Calculated properties

Formula & Method & Lowest Γ-point optical phonon frequency (r2SCAN, negative if imaginary) [cm^-1] & Frequency of the top phonon branch at Γ at the r2SCAN level, ignoring LO-TO splitting [cm^-1] & Lowest r2SCAN phonon frequency at zone-boundary points q = G/2 (negative if imaginary) [cm^-1] & Phonon ω_min (r2SCAN, negative if imaginary, else 0) [cm^-1] & Highest phonon frequency calculated with r2SCAN [cm^-1] & Mode-averaged phonon frequency ω_avg from the r2SCAN meta-GGA [cm^-1] \\
\hline
sodalite-type Ca4Al6O12Te & r2SCAN, harmonic & 48 & 914 & 23 & 0 & 929 & 414 \\